DFT results

GGA-PBEsol run on (101) surface of α-cristobalite SiO₂ with 4.9 Q³ silanols/nm², band of the Hf-O stretch of OH bonded to Hf (the 3rd highest in wavenumber of 3 such; one mode per cell) at the reacting site after the step O-Hf(C5H5)(OH)2* + H2O → O-Hf(OH)3* + CpH (earlier: HfCp(NMe2)3 binds at O-H and loses NMe2 as HNMe2, then H2O replaces the grafted group's NMe2 with OH, releasing HNMe2 (twice)), simulation cell of 1.6 nm² (remark: not checked against measurements; the product may have lower forms; less sure, as it couples to atoms that were held) finished: IR intensity per cell with the field normal to the surface = 0.4 km/mol